First-principles data

formula, system, theory, net Bader charge on the adsorbate [e], work function change on adsorption [eV], highest harmonic wavenumber of the adsorbate [cm-1]
adsorbed CH₃O on Mo(321) with preadsorbed Cl at 7.2 atoms/nm², simulation cell of 1.11 nm² in the surface plane, rev-vdW-DF2, -0.53, -0.30, 3030